* monoclinic HfTa2Nb2 (No. 12), keeping the TiTa2Nb2 lattice: optB88-vdW near-Fermi-level density of states (DOS, window half-width ≈ 0.2 eV) 1.438 states/eV per atom
* orthorhombic MgPb2Sn2Te5 (No. 44): GGA-PBEsol lowest zone-centre optic mode frequency (negative when imaginary) 32.19 1/cm
* tetragonal Hf3VCN3 (No. 107): TPSS (remark: not the ground state) computed band gap E_g 0.00 eV
* orthorhombic Sc2AlN3 (No. 47): PET-OMAD-S (machine-learned potential) (remark: without LO-TO splitting) top zone-centre optical mode 736 1/cm
* tetragonal Ti2ZrNi4Sb4 (No. 121): r²SCAN lowest zone-centre optic mode frequency (negative when imaginary) 103.9 1/cm
* trigonal CdHg3Zn2Se6 (No. 156): GGA-PBEsol bulk modulus B 54 GPa
* BeCd2Se3 (Cc): r²SCAN volume 24.2 A^3/atom
* zircon LuVO4, biaxially strained by +2.4% in the (001) plane, cell otherwise fixed: r²SCAN+rVV10 total energy per atom referenced to zero strain 14.30 meV/atom, mean biaxial stress (tension positive) 7.020 GPa
* tetragonal Cu2ZnI4 (No. 111): LDA Debye temperature Θ_D from the average sound velocity 178.3 K
* cubic CsRbKP (No. 216): r²SCAN volume 35.5 A^3/atom
* rhombohedral ordered ZrPtGe0.5Si0.5 (No. 160): HSE computed band gap E_g 1.66 eV
* hexagonal VPdGa (No. 189): LAK magnetization M 0.64 μ_B/atom
* monoclinic NaC2Se2 (No. 12): GGA-PBEsol formation energy per atom 0.15 eV per atom
* cubic Fr2KLuI6 (No. 225): LDA volume 44.8 A^3/atom
* CaInVF6 (P312): r²SCANh volume 17.8 A^3/atom
* hexagonal ScTi3 (No. 194): r²SCAN lattice parameter a 6.079 Å, cell parameter along the c axis 4.708 Å, mass per unit volume 4.156 g/cm3, average nearest-neighbor distance ⟨d_NN⟩ 2.919 Å
* orthorhombic Al3P2As (No. 44): WC (remark: doubtful) conduction-band effective mass 0.32 m₀
* FeSi-type RuGe, +1% axial strain in the [110] direction: SevenNet-0 (machine-learned potential) lowest zone-centre optic mode frequency (negative when imaginary) 64.48 1/cm
* orthorhombic ordered Sc0.5In0.25Al0.25N (No. 65), -2% biaxial strain parallel to (100): LDA volume 10.3 A^3/atom
* orthorhombic Ta2PtPd (No. 65), +1% biaxial strain parallel to (001): GGA-PBEsol (remark: doubtful) total energy per atom referenced to zero strain 4.936 meV/atom
* triclinic Hg2SiSeS3 (No. 1): r²SCAN (remark: without LO-TO splitting) top zone-centre optical mode 505 1/cm
* LaPdGe2Sn (I4mm): r²SCAN near-Fermi-level density of states (DOS, window half-width ≈ 0.2 eV) 0.258 states/eV per atom
* WRu (Cmmm): r²SCAN near-Fermi-level density of states (DOS, window half-width ≈ 0.2 eV) 0.439 states/eV per atom, average electron speed at the Fermi level 4.924 10⁵ m/s, Drude plasma energy ħω_p averaged over directions 4.742 eV, direction-averaged ρλ 12.72 10⁻¹⁶ Ω m²
* cubic ordered Ta0.5Nb0.5 (No. 227): LDA lowest zone-centre optic mode frequency (negative when imaginary) 149.6 1/cm